Calculated properties

formula	space group	system	functional	remark	result
α-quartz SiO2(10-10) slab with vicinal silanols at 7.6 per nm²	-	gain peak (mostly the umbrella of CH3 bonded to Si) in the infrared difference spectrum (after less before, reacting groups only, field normal to the surface, 20 cm-1 line width) of the step O-H* + SiMe3(NMe2) → O-SiMe3* + HNMe2, 1.3 nm² cell	r²SCAN+rVV10	such values missed their lab check in r2SCAN+rVV10; the product may have lower forms	harmonic vibrational wavenumber ν̃ 1277 1/cm
α-Al2O3	R-3c	Hf on Al's site next to interstitial O, charge -1, C1 symmetry, local vibrational mode: the highest of 3	RPBE at r²SCAN's lattice	its lab check passed, but had no case like this	ω_harm (80-site cell, 1 k-point) 973 1/cm
AlAs	-	beryllium replacing aluminum paired with an arsenic-site vacancy (Be_Al–V_As), charge 0, C3v symmetry, local vibrational mode: the highest of 2, 2-fold degenerate	r²SCAN	-	ω_harm 550 1/cm; ω_harm (64-site cell, 1 k-point) 556 1/cm
clean (111) surface of iridium	-	band of the antisymmetric deformation of GeH3 bonded to Ir (2 modes per cell) at the reacting site after the step GeH4 → GeH3* + H*, 1.0 nm² cell	rev-vdW-DF2	such values missed their lab check in r2SCAN+rVV10; the product may have lower forms	intensity-weighted band centre (harmonic) 826 1/cm
rhombohedral perovskite AlLaO3	-	nitrogen replacing oxygen paired with silicon replacing aluminum (N_O–Si_Al), charge +4, C1 symmetry, local vibrational mode: the 4th highest of 5 found about its light atoms	r²SCAN	its lab check passed, but had no case like this	ω_harm 934 1/cm; harmonic vibrational frequency with the defect's ¹⁴N replaced by ¹⁵N 924 1/cm
β-Si3N4(0001) surface terminated with 6.0 NH2 and 6.0 NH per nm²	-	band of the wag of NH2 bonded to Hf and Si (mixed with the twist of NH2 bonded to Hf and Si; the higher in wavenumber of 2 such; one mode per cell) at the reacting site before the step N-HfCl(NH2)2* + NH3 → N-Hf(NH2)3* + HCl (earlier: HfCl4 binds at N-H and loses Cl as HCl, then NH3 replaces the grafted group's Cl with NH2, releasing HCl (twice)), 1.5 nm² cell	rev-vdW-DF2	such values missed their lab check in r2SCAN+rVV10	harmonic vibrational wavenumber ν̃ 957 1/cm
clean (110) surface of molybdenum	-	band of the symmetric Ru-C stretch of CH bonded to two C and Ru (mixed with the symmetric Mo-Ru stretch of Ru bonded to five C and four Mo; one mode per cell) at the reacting site after the step RuCp2 → Ru(C5H5)* + C5H5*, 1.1 nm² cell	r²SCAN+rVV10	such values missed their lab check in r2SCAN+rVV10; the product may have lower forms	harmonic vibrational wavenumber ν̃ 309 1/cm; harmonic wavenumber ν̃ of the deuterated analogue (D instead of H) 304 1/cm
polar orthorhombic HfO2	Pca2_1, no. 29	zirconium replacing hafnium paired with interstitial hydrogen (Zr_Hf–H_i), charge +1, C1 symmetry, local vibrational mode: the 2nd highest of 3, a bend or wag of H across its bond to O	RPBE at r²SCAN's lattice	-	ω_harm 943 1/cm
2H-WS2	-	chlorine replacing sulfur paired with interstitial hydrogen (Cl_S–H_i), 2H polytype, at the measured lattice, charge 0, Cs symmetry, local vibrational mode: the 2nd highest of 6, a bend or wag of H across its bonds to W and Cl	r²SCAN	-	ω_harm 786 1/cm; harmonic wavenumber with deuterium substituted for the hydrogen atom of the defect 569 1/cm
zinc-blende GaAs	F-43m	O on As's site next to Zn on Ga's site, charge 0, C3v symmetry, local vibrational mode: the highest of 2, 2-fold degenerate	PBEsol at r²SCAN's lattice	-	ω_harm (64-site cell, 1 k-point) 385 1/cm
GaN	-	magnesium replacing gallium paired with manganese replacing gallium (Mg_Ga–Mn_Ga), charge -1, Cs symmetry, local vibrational mode: the 4th highest of 4, in a phonon gap	r²SCAN	its lab check passed, but had no case like this	ω_harm 358 1/cm; harmonic frequency with ²⁶Mg replacing ²⁴Mg at the defect's Mg site 354 1/cm
Ru(0001), with a quarter layer of O in hcp hollows (2×2)	-	band of the symmetric C-H stretch of CH3 bonded to C (one mode per cell) at the reacting site after the step Pt(MeCp)Me3 → Pt(MeCp)Me2* + Me*, 1.0 nm² cell	GGA-PBEsol	such values missed their lab check in r2SCAN+rVV10; the product may have lower forms	harmonic vibrational wavenumber ν̃ 2946 1/cm
hydroxylated m-ZrO2(-111) surface at a bridging OH coverage of 4.5 nm⁻²	-	gain peak (mostly the O-H stretch of weakly hydrogen-bonded OH bonded to Zr) in the infrared difference spectrum (after less before, reacting groups only, field normal to the surface, 20 cm-1 line width) of the step O-HfCl3* + H2O → O-HfCl2(OH)* + HCl (earlier: HfCl4 binds at O-H and loses Cl as HCl), 1.3 nm² cell	r²SCAN+rVV10	such values missed their lab check in r2SCAN+rVV10; the product may have lower forms	harmonic vibrational wavenumber ν̃ 3756 1/cm
ZnTe	-	aluminum replacing zinc paired with a zinc-site vacancy (Al_Zn–V_Zn), charge -1, Cs symmetry, local vibrational mode: the 2nd highest of 3	RPBE at r²SCAN's lattice	-	ω_harm (64-site cell, 1 k-point) 293 1/cm
otherwise H-covered Si(110)	-	band of the symmetric C-H stretch of CH3 bonded to Si (one mode per cell) at the reacting site after the step SiH3CH3(g) → SiH3* + CH3* (at two bonded surface atoms (bare Si and bare Si)), 1.3 nm² cell	rev-vdW-DF2	the product may have lower forms	harmonic vibrational wavenumber ν̃ 2933 1/cm
CuAu-I ordered In0.5Ga0.5As	-	beryllium replacing gallium paired with an arsenic-site vacancy (Be_Ga–V_As), In and Ga in alternate (001) planes (the real alloy is mostly random), charge 0, Cs symmetry, local vibrational mode: the highest of 3, mainly a stretch of As-Be	RPBE at r²SCAN's lattice	-	ω_harm (64-site cell, 1 k-point) 558 1/cm